First-principles data

At the r2SCAN meta-GGA level, HfAgAu2 in Fm-3m shows an average atomic basin volume of hafnium from Bader analysis of 13.2 Å3, an average atomic basin volume of silver from Bader analysis of 16.4 Å3 and an average atomic basin volume of gold from Bader analysis of 21.4 Å3.